First-principles data

When the (110) surface of Y8FeGa2 in C2/m (4.8 Å film) is calculated with DFT-HSE06, the density of states within about 0.2 eV of the Fermi level is 0.686 states/eV per atom.
When a (100) slab of CaRuSn intermetallic in P4/nmm, No. 129 (13.5 Å film) is calculated with DFT (LDA), the density of states within about 0.2 eV of the Fermi level is 0.634 states/eV per atom.
When a neutral palladium monovacancy in LaPdNiSb2 (lanthanum palladium nickel antimonide) in P4/nmm, No. 129 (30-atom cell) is calculated with r2SCAN+rVV10, the density of states within about 0.4 eV of the Fermi level is 0.427 states/eV per atom.
When ScUCo3Ge in P63mc is calculated with AM05, the theoretical band gap is 0.00 eV.
We ran rVV10 on ordered Hf0.5Ti0.5PtSe4 in C2, No. 5 (remark: doubtful: the gap is so narrow that the bands may be inverted) and found that its hole mass (harmonic mean over directions) is 0.572 m_e.
We ran GAM on TiNbVSn intermetallic in F-43m, No. 216 (remark: doubtful) and found that its net moment is 0.04 μB per atom.
When ordered Mg0.4Zn0.6S0.4Te0.6(11-20) surface in R3m, No. 160 (6.3 Å film) is calculated with DFT-r2SCAN, the ionization potential is 5.82 eV.
We ran optB86b-vdW on Hf3Zr3TiN7 (hafnium zirconium titanium nitride) in I4mm, No. 107 and found that its density of states within about 0.4 eV of the Fermi level is 0.348 states/eV per atom.
When an iodine atom occupying a selenium lattice site (next to 1 Pd and 3 Rh) in Rh5PdSe8 (rhodium palladium selenide) in F222, No. 22 (1 in 16) is calculated with DFT-PBEsol, the substitution energy is 0.49 eV.
When a (001) slab of IrGeSe (about 14 Å thick (on the ordered crystal's own axes), with Te for the outermost Se) is calculated with DFT-PBEsol, the mean distance to the nearest neighbour is 2.418 Å, the height between the outermost atoms is 13.40 Å and the distance from a replaced site to the nearest atom of the rest of the film is 2.587 Å.
When FrYO2 (francium yttrium oxide) in P63/mmc, No. 194 is calculated with DFT-PBEsol, the bulk modulus is 87 GPa.
We ran DD-r2SCANH on neutral zinc on the germanium site in ZnSnGe2O7 in C2, No. 5 (33-atom cell) and found that its theoretical widest gap near the Fermi level is 3.643 eV, its theoretical gap between filled and empty levels is 3.643 eV, its net spin moment of the cell is 2 μB and its largest spin moment on one atom is 0.860 μB.